compound; case; theory; remark; solution energy (taking up hexagonal Nd2O3 and giving off monoclinic HfO2) [eV per Nd]; change in vacuum-level offset upon doping (face nearer the dopants minus far face) [eV]
freestanding (101)-oriented tetragonal HfO2 (P42/nmc) thin film with a thickness of 6 cation layers; Miller indices based on a 3.6 × 3.6 × 5.2 Å unit cell, unpassivated, 2 Nd_Hf + 1 V_O per 45 Å² cell, Nd in the surface cation layer; PBEsol on r2SCAN+rVV10 geometries; "not checked against measurements; the doped film is only metastable"; -1.036; -0.33